DFT results

With HSE06 on r2SCAN geometries, we obtain for an O atom (bonded to 1 In, 2 Ga and 1 Zn; 3.69 Å from the defect) at interstitial H (charge -1; as H on metal; nearest metals Ga at 1.6 Å, Ga at 2.0 Å, In at 2.6 Å, Zn at 3.5 Å and Zn at 3.5 Å) in a-InGaZnO4 (cooling rate 270 K/ps) (remark: such values missed their lab check; a learned potential made the glass; usually not the lowest form at this charge) a quadrupole coupling C_Q of ¹⁷O of -3.18 MHz.